First-principles data

Be4WO7 (No. 216) by r2SCAN meta-GGA => computed band gap 3.01 eV
ferroelectric LiTaO3 (R3c) by HSE06 hybrid DFT => HSE06 maximum zone-center phonon frequency without the non-analytical term correction 933 1/cm, IR intensity of the strongest mode (HSE06) 1780 km/mol per formula unit, volume-normalized sum of all IR mode intensities calculated with HSE06 134.68 km/mol per Å³, fraction of the total IR intensity in the strongest line (HSE06) 25 %, strongest IR-active phonon frequency from the HSE06 hybrid functional 588 1/cm
ZnBeO2 (No. 122) by HSE06 hybrid DFT => computed band gap 4.61 eV
MgPt8 (No. 139) by r2SCAN meta-GGA => net magnetic moment μ 0.00 μ_B/atom